PBEsol predicts that a neutral In-on-As antisite (site 3 of 3) in monoclinic In5P2As3 [Cm] (simulation box of 30 atoms) has a mean outward relaxation of the nearest neighbours around the defect of 0.115 Å and a maximum atomic displacement in the host lattice of 0.236 Å.
PBEsol gives a neutral As-on-Ga antisite in trigonal GaIn2As3 [P3m1] (simulation box of 24 atoms) a mean outward relaxation of the nearest neighbours around the defect of 0.067 Å and a maximum atomic displacement in the host lattice of 0.113 Å.